First-principles data

We ran RPBE on r²SCAN+rVV10 geometries on a zero-bias MIM junction of FE HfO2(111) (Pca2_1) with Ru(0001) on both sides (6 cation planes thick, hcp Ru strained to fit the film, abrupt single-domain model, polarization counted from cubic fluorite, with 1 O removed for each outermost cation at its top interface, polarized away from the top interface) (remark: not checked against measurements) and found that its change in conduction band offset at the top electrode relative to the stoichiometric interface is -0.22 eV.